Crystal; Symmetry; Functional; Remark; Result
BaPb2MnSe4; Cmcm; r2SCAN+rVV10; -; "electrons per atom (filled shells, Ba 5p) 6.0; band centre from the valence band top (filled shells, Ba 5p) -13.40 eV; electrons per atom (filled shells, Pb 6s) 1.9; band centre from the valence band top (filled shells, Pb 6s) -7.48 eV; electrons per atom (filled shells, Pb 6p) 1.6; electrons per atom (filled shells, Mn 3d) 5.3"
hexagonal AlBiC₂Zr₄; P-6m2; r2SCAN; -; "unscreened plasma energy of free electrons 4.15 eV; least unscreened plasma energy over polarisations 1.85 eV; lowest plasmon 16.62 eV; plasmonic quality −ε1/ε2 at 633 nm 0.05; sunlight absorbed by an opaque piece 44 %; daylight through a 10 nm film 30 %"
orthorhombic Al₂S₃; Fddd; r2SCAN; -; distance to the next valence band 0.00 eV
cubic Cl₃CrIn; Pm-3m; r2SCAN+U; -; magnetic moment 0.80 μB per atom
monoclinic NaPaRb₂Se₄; P2/m; r2SCAN+rVV10; -; volume 30.9 Å³ per atom
YRhO3; Cmcm; r2SCAN; -; "shear modulus 98.2 GPa; Young's modulus 256 GPa; Poisson ratio 0.30; density 7.14 g/cm³; hydrostatic bulk modulus 214 GPa; universal anisotropy index 0.59"
Y8Se; P-62m; r2SCAN; -; "mean Bader basin volume (Y) 30.3 Å³; mean Bader basin volume (Se) 32.8 Å³"
monoclinic AgF₃RbTl; P2₁/m; r2SCAN+SOC; -; "valence spin splitting 0.00 meV; valence spin splitting coefficient α 0.00 eV Å; conduction spin splitting 0.00 meV; conduction spin splitting coefficient α 0.00 eV Å"
monoclinic C₆H₆BrN₅; P2₁; r2SCAN+rVV10; -; "elastic constant (C44) 6.9 GPa; elastic constant (C55) 14.8 GPa; elastic constant (C66) 7.9 GPa; elastic constant (C15) 7.6 GPa; elastic constant (C25) -1.6 GPa; elastic constant (C35) 7.9 GPa"
triclinic C₁₃H₁₅NO₄Zn; P-1; r2SCAN+SOC; -; "valence spin splitting 0.00 meV; valence spin splitting coefficient α 0.00 eV Å; conduction spin splitting 0.00 meV; conduction spin splitting coefficient α 0.00 eV Å"
KNaVSe3; C2/c; r2SCAN+rVV10; -; "mean field temperature 119 K; Curie Weiss temperature 119 K; magnon bandwidth 123 meV"
FeN; F-43m; r2SCAN shifted to the HSE06 gap; -; "refractive index at long wavelengths 3.53; electronic permittivity 12.4; refractive index at 589 nm 4.29; onset of direct absorption at 1 per μm 2.42 eV; calculated onset above band gap 0.98 eV; onset of direct absorption at 10 per μm 2.47 eV"
cubic Pt₇Sn; Fm-3m; r2SCAN; -; "unscreened plasma energy of free electrons 4.35 eV; plasmonic quality −ε1/ε2 at 633 nm 0.49; sunlight absorbed by an opaque piece 29 %; daylight through a 10 nm film 19 %; mean interband ε2 from 800 to 2500 nm 75"
monoclinic CuP₃W₂; C2/m; r2SCAN; -; "mean Bader charge (W) 1.02 e; mean Bader charge (Cu) 0.31 e; mean Bader charge (P) -0.79 e"
orthorhombic BaF₁₁Np₂; Ima2; r2SCAN+U; -; "field gradient Vzz (Ba) 9.64 ×10²¹ V/m²; field gradient's asymmetry (Ba) 0.44; quadrupole coupling size (Ba) 55.0 MHz; highest NQR line (Ba) 28.4 MHz"
trigonal Ba₂F₁₁Ti₂; P3₂21; r2SCAN+U; -; "energy above hull 61 meV/atom; density 4.36 g/cm³"
hexagonal CHfSeZr; P6₃mc; r2SCAN; -; band centre from the Fermi level (filled shells, Se 4p) -4.93 eV
monoclinic BiInTe₃; P2₁/m; r2SCAN+rVV10; elastically unstable; density 6.01 g/cm³
orthorhombic Cs₂MoNiSe₄; Fddd; HSE06; -; "calculated least direct gap 1.74 eV; calculated band gap with spin-orbit coupling 1.36 eV"
NiGa2MoO6; C2/c; r2SCAN+U; -; "electron density of states mass 10 m_e; effective density of conduction states at 300 K 8.5e+20 per cm³; distance to the next conduction band of its spin 0.00 eV; hole mass 17 m_e; hole density of states mass 11 m_e; effective density of valence states at 300 K 9.6e+20 per cm³"
tetragonal ErGe₂Mn₂; I4/mmm; r2SCAN; -; volume 17.7 Å³ per atom
cubic FrSe₃U; Pm-3m; r2SCAN+rVV10 shifted to the HSE06 gap; -; "direct absorption at 589 nm 19 per μm; efficiency of an ideal solar cell 0.5 μm thick by direct absorption 29.3 %"
triclinic C₂₈H₂₆N₄NiS₄; P-1; r2SCAN+rVV10 shifted to the HSE06 gap; -; "refractive index at long wavelengths 1.84; electronic permittivity 3.39; refractive index at 589 nm 1.89; birefringence at long wavelengths 0.317; birefringence at 589 nm 0.360; Abbe number 22"
rhombohedral CrPdRh₂; R-3m; r2SCAN; -; largest spin moment within a sphere 2.48 μB
La3Cu8Zn; P3m1; r2SCAN; -; "unscreened plasma energy of free electrons 2.86 eV; least unscreened plasma energy over polarisations 2.08 eV; lowest plasmon 12.11 eV; plasmonic quality −ε1/ε2 at 633 nm 0.41; sunlight absorbed by an opaque piece 36 %; daylight through a 10 nm film 24 %"
Pd6As; P4/mmm; r2SCAN; -; "absorption of a small sphere in water (400 to 700 nm) 17 μm²/μm³; absorption of a small sphere in water (700 to 1350 nm) 5.0 μm²/μm³"
hexagonal GaMn₃Zr₂; P6₃/mmc; r2SCAN; -; "nearest neighbours (Mn–Mn) 2.60 Å; nearest neighbours (Mn–Ga) 2.61 Å; nearest neighbours (Zr–Mn) 2.95 Å"
orthorhombic Co₅Ni; Amm2; r2SCAN; -; "nearest neighbours (Co–Co) 2.45 Å; nearest neighbours (Co–Ni) 2.46 Å"
orthorhombic La₂NiRhSn₄; Amm2; r2SCAN; -; "mean Bader charge (La) 1.51 e; mean Bader charge (Ni) -0.65 e; mean Bader charge (Rh) -1.14 e; mean Bader charge (Sn) -0.30 e"
triclinic S₆ScTi₃; P-1; r2SCAN; -; "electrons per atom (filled shells, Sc 3d) 1.6; electrons per atom (filled shells, Ti 3d) 2.7; band centre from the Fermi level (filled shells, Ti 3d) -3.16 eV; electrons per atom (filled shells, S 3p) 4.7; band centre from the Fermi level (filled shells, S 3p) -4.04 eV"
PuSbOSe2; P4/nmm; HSE06; -; calculated band gap 0.00 eV
SnNSe; P21/c; r2SCAN+rVV10 shifted to the HSE06 gap; -; "refractive index at long wavelengths 3.30; electronic permittivity 10.9; refractive index at 589 nm 4.85; birefringence at long wavelengths 1.296; birefringence at 589 nm 2.936; onset of direct absorption at 1 per μm 1.49 eV"